Computed values

amorphous In-Zn oxide (In:Zn = 1:5), Zn atom (bonded to 4 O; 3.90 Å from the defect) at interstitial H (charge -1; as a hydroxyl; nearest metals Zn at 2.4 Å, Zn at 2.4 Å, Zn at 2.7 Å, Zn at 2.7 Å and Zn at 3.0 Å) by r²SCAN (remark: not checked against measurements; a learned potential made the glass; it may ionize in a larger cell; metals trap two of the electrons, and in HSE06 such forms are almost never as stable as charge +1; includes a lasting rearrangement of the glass; without the cell's charged background, about 0.2 eV higher per unit of positive charge; with the core hole its sign may differ) → initial-state Zn 1s core-level binding energy shift relative to the Zn average in the defect-free film -0.22 eV, initial-state Zn 1s core-level binding energy shift relative to the same atom in the defect-free structure 0.04 eV
amorphous ternary oxide containing gallium and zinc in a mole ratio of 1 to 5, Zn atom (bonded to 4 O; 3.43 Å from the defect) at an O vacancy holding one H (charge -1; as H on metal; the missing O was bonded to 1 Ga and 3 Zn; nearest metals Zn at 1.6 Å, Zn at 2.2 Å, Zn at 2.2 Å, Ga at 2.3 Å and Zn at 3.3 Å) by r²SCAN (remark: not checked against measurements; a learned potential made the glass; it may ionize in a larger cell; metals trap two of the electrons, and in HSE06 such forms are almost never as stable as charge +1; without the cell's charged background, about 0.2 eV higher per unit of positive charge; with the core hole its sign may differ) → initial-state Zn 1s core-level binding energy shift relative to the Zn average in the defect-free film -0.52 eV, initial-state Zn 1s core-level binding energy shift relative to the same atom in the defect-free structure -0.70 eV